When La3Pd4Ga7 (space group C2/m) is calculated with DFT-r2SCAN, the free-carrier plasma energy without interband screening is 2.99 eV, the lowest unscreened intraband plasma energy over electric-field directions is 2.38 eV, the lowest plasmon frequency is 13.17 eV, the −Re(ε)/Im(ε) at a wavelength of 633 nm is 0.45, the solar absorptance α_s (opaque) is 36 % and the luminous transmittance T_lum for a 10 nm thin film is 23 %.
We ran DFT-r2SCAN on tetragonal YSc2AuO (space group P4/mmm) and found that its free-carrier plasma energy without interband screening is 2.67 eV, its lowest unscreened intraband plasma energy over electric-field directions is 2.61 eV, its lowest plasmon frequency is 13.24 eV, its solar absorptance α_s (opaque) is 50 %, its luminous transmittance T_lum for a 10 nm thin film is 28 % and its width of the energy range where the principal components of Re ε differ in sign is 0.00 eV.
When MgNbRu2 (space group Fm-3m) is calculated with DFT-r2SCAN, the free-carrier plasma energy without interband screening is 5.00 eV, the lowest plasmon frequency is 16.39 eV, the solar absorptance α_s (opaque) is 43 %, the luminous transmittance T_lum for a 10 nm thin film is 16 % and the mean interband ε″ (800–2500 nm) is 24.
When orthorhombic SrAuGa2Sn (space group Imm2) is calculated with DFT-r2SCAN, the free-carrier plasma energy without interband screening is 4.73 eV, the lowest unscreened intraband plasma energy over electric-field directions is 4.11 eV, the lowest plasmon frequency is 12.40 eV, the −Re(ε)/Im(ε) at a wavelength of 633 nm is 0.09, the solar absorptance α_s (opaque) is 38 % and the luminous transmittance T_lum for a 10 nm thin film is 24 %.
When monoclinic AgGaAl (space group C2/m) is calculated with DFT-r2SCAN, the free-carrier plasma energy without interband screening is 6.94 eV, the lowest unscreened intraband plasma energy over electric-field directions is 5.95 eV, the lowest plasmon frequency is 13.15 eV, the −Re(ε)/Im(ε) at a wavelength of 633 nm is 0.57, the solar absorptance α_s (opaque) is 24 % and the luminous transmittance T_lum for a 10 nm thin film is 11 %.
We ran DFT-r2SCAN on tetragonal Sc4MgGa5 (space group P4/mmm) and found that its free-carrier plasma energy without interband screening is 3.98 eV, its lowest unscreened intraband plasma energy over electric-field directions is 3.09 eV, its lowest plasmon frequency is 14.19 eV, its −Re(ε)/Im(ε) at a wavelength of 633 nm is 0.15, its solar absorptance α_s (opaque) is 38 % and its luminous transmittance T_lum for a 10 nm thin film is 19 %.
We ran DFT-r2SCAN on tetragonal Hf2FeAl (space group P4/mmm) and found that its free-carrier plasma energy without interband screening is 2.90 eV, its lowest unscreened intraband plasma energy over electric-field directions is 2.09 eV, its lowest plasmon frequency is 17.19 eV, its solar absorptance α_s (opaque) is 46 %, its luminous transmittance T_lum for a 10 nm thin film is 18 % and its width of the energy range where the principal components of Re ε differ in sign is 0.00 eV.
When monoclinic Y6AsP2Te3 (space group C2/m) is calculated with r2SCAN+rVV10, the free-carrier plasma energy without interband screening is 3.91 eV, the lowest unscreened intraband plasma energy over electric-field directions is 2.76 eV, the lowest plasmon frequency is 1.45 eV, the optical transparency window width ΔE above the plasmon is 0.00 eV, the solar absorptance α_s (opaque) is 62 % and the luminous transmittance T_lum for a 10 nm thin film is 56 %.
When orthorhombic Ca2Ni5Ga4 (space group Fmmm) is calculated with DFT-r2SCAN, the free-carrier plasma energy without interband screening is 3.53 eV, the lowest unscreened intraband plasma energy over electric-field directions is 2.37 eV, the lowest plasmon frequency is 13.58 eV, the −Re(ε)/Im(ε) at a wavelength of 633 nm is 0.47, the solar absorptance α_s (opaque) is 40 % and the luminous transmittance T_lum for a 10 nm thin film is 39 %.
We ran DFT-r2SCAN on tetragonal CoRh2Zn (space group P4/mmm) and found that its free-carrier plasma energy without interband screening is 5.21 eV, its lowest unscreened intraband plasma energy over electric-field directions is 4.91 eV, its −Re(ε)/Im(ε) at a wavelength of 633 nm is 0.30, its solar absorptance α_s (opaque) is 36 %, its luminous transmittance T_lum for a 10 nm thin film is 18 % and its width of the energy range where the principal components of Re ε differ in sign is 0.00 eV.
We ran DFT-r2SCAN on orthorhombic Zr5TaRu6 (space group Immm) and found that its free-carrier plasma energy without interband screening is 4.61 eV, its lowest unscreened intraband plasma energy over electric-field directions is 4.49 eV, its lowest plasmon frequency is 12.39 eV, its solar absorptance α_s (opaque) is 44 %, its luminous transmittance T_lum for a 10 nm thin film is 21 % and its width of the energy range where the principal components of Re ε differ in sign is 0.00 eV.
We ran DFT-r2SCAN on tetragonal La2Rh5GaB2 (space group P4/mbm) and found that its free-carrier plasma energy without interband screening is 3.98 eV, its lowest unscreened intraband plasma energy over electric-field directions is 3.57 eV, its lowest plasmon frequency is 12.99 eV, its solar absorptance α_s (opaque) is 49 %, its luminous transmittance T_lum for a 10 nm thin film is 28 % and its width of the energy range where the principal components of Re ε differ in sign is 0.00 eV.
We ran DFT-r2SCAN on tetragonal YAu2Zn6 (space group P4/mmm) and found that its free-carrier plasma energy without interband screening is 7.04 eV, its lowest unscreened intraband plasma energy over electric-field directions is 6.14 eV, its lowest plasmon frequency is 11.85 eV, its −Re(ε)/Im(ε) at a wavelength of 633 nm is 0.43, its solar absorptance α_s (opaque) is 26 % and its luminous transmittance T_lum for a 10 nm thin film is 18 %.
When monoclinic Mg6IrPt5 (space group P2/m) is calculated with DFT-r2SCAN, the free-carrier plasma energy without interband screening is 6.02 eV, the lowest unscreened intraband plasma energy over electric-field directions is 5.53 eV, the lowest plasmon frequency is 16.40 eV, the −Re(ε)/Im(ε) at a wavelength of 633 nm is 0.71, the solar absorptance α_s (opaque) is 30 % and the luminous transmittance T_lum for a 10 nm thin film is 26 %.
We ran DFT-r2SCAN on orthorhombic Ni2GaGe3 (space group C2221) and found that its free-carrier plasma energy without interband screening is 4.43 eV, its lowest unscreened intraband plasma energy over electric-field directions is 3.08 eV, its lowest plasmon frequency is 17.42 eV, its solar absorptance α_s (opaque) is 40 %, its luminous transmittance T_lum for a 10 nm thin film is 17 % and its width of the energy range where the principal components of Re ε differ in sign is 0.00 eV.
When cubic BaSrZrNbO6 (space group F-43m) is calculated with DFT-r2SCAN, the free-carrier plasma energy without interband screening is 3.48 eV, the lowest plasmon frequency is 1.64 eV, the optical transparency window width ΔE above the plasmon is 3.01 eV, the solar absorptance α_s (opaque) is 59 %, the luminous transmittance T_lum for a 10 nm thin film is 94 % and the mean interband ε″ (800–2500 nm) is 0.09.
When orthorhombic TaIrB3 (space group Cmcm) is calculated with DFT-r2SCAN, the free-carrier plasma energy without interband screening is 4.72 eV, the lowest unscreened intraband plasma energy over electric-field directions is 3.49 eV, the solar absorptance α_s (opaque) is 42 %, the luminous transmittance T_lum for a 10 nm thin film is 23 %, the width of the energy range where the principal components of Re ε differ in sign is 0.00 eV and the mean interband ε″ (800–2500 nm) is 38.
When rhombohedral BaCaZn17 (space group R3m) is calculated with DFT-r2SCAN, the free-carrier plasma energy without interband screening is 4.07 eV, the lowest plasmon frequency is 11.53 eV, the −Re(ε)/Im(ε) at a wavelength of 633 nm is 0.39, the solar absorptance α_s (opaque) is 27 %, the luminous transmittance T_lum for a 10 nm thin film is 13 % and the width of the energy range where the principal components of Re ε differ in sign is 0.00 eV.
When hexagonal Nb2CoNi3 (space group P63/mmc) is calculated with DFT-r2SCAN, the free-carrier plasma energy without interband screening is 2.92 eV, the lowest plasmon frequency is 17.10 eV, the −Re(ε)/Im(ε) at a wavelength of 633 nm is 0.33, the solar absorptance α_s (opaque) is 33 %, the luminous transmittance T_lum for a 10 nm thin film is 16 % and the width of the energy range where the principal components of Re ε differ in sign is 0.00 eV.
We ran DFT-r2SCAN on hexagonal SrPt4B (space group P6/mmm) and found that its free-carrier plasma energy without interband screening is 4.10 eV, its lowest unscreened intraband plasma energy over electric-field directions is 3.48 eV, its lowest plasmon frequency is 22.28 eV, its −Re(ε)/Im(ε) at a wavelength of 633 nm is 0.09, its solar absorptance α_s (opaque) is 41 % and its luminous transmittance T_lum for a 10 nm thin film is 25 %.
We ran DFT-r2SCAN on hexagonal BaMgAg (space group P-62m) and found that its free-carrier plasma energy without interband screening is 3.00 eV, its lowest unscreened intraband plasma energy over electric-field directions is 2.63 eV, its lowest plasmon frequency is 8.62 eV, its −Re(ε)/Im(ε) at a wavelength of 633 nm is 0.81, its solar absorptance α_s (opaque) is 35 % and its luminous transmittance T_lum for a 10 nm thin film is 42 %.
We ran DFT-r2SCAN on hexagonal Ti5BSb3 (space group P63/mcm) and found that its free-carrier plasma energy without interband screening is 2.18 eV, its lowest unscreened intraband plasma energy over electric-field directions is 2.11 eV, its lowest plasmon frequency is 18.25 eV, its solar absorptance α_s (opaque) is 46 %, its luminous transmittance T_lum for a 10 nm thin film is 26 % and its width of the energy range where the principal components of Re ε differ in sign is 0.00 eV.
When rhombohedral SrCaPtAl (space group R3m) is calculated with r2SCAN+rVV10, the free-carrier plasma energy without interband screening is 4.16 eV, the lowest unscreened intraband plasma energy over electric-field directions is 3.55 eV, the lowest plasmon frequency is 7.79 eV, the −Re(ε)/Im(ε) at a wavelength of 633 nm is 0.94, the solar absorptance α_s (opaque) is 35 % and the luminous transmittance T_lum for a 10 nm thin film is 52 %.
When tetragonal YPd12Sn3 (space group P4/mmm) is calculated with DFT-r2SCAN, the free-carrier plasma energy without interband screening is 2.41 eV, the lowest unscreened intraband plasma energy over electric-field directions is 1.91 eV, the −Re(ε)/Im(ε) at a wavelength of 633 nm is 0.16, the solar absorptance α_s (opaque) is 38 %, the luminous transmittance T_lum for a 10 nm thin film is 17 % and the width of the energy range where the principal components of Re ε differ in sign is 0.00 eV.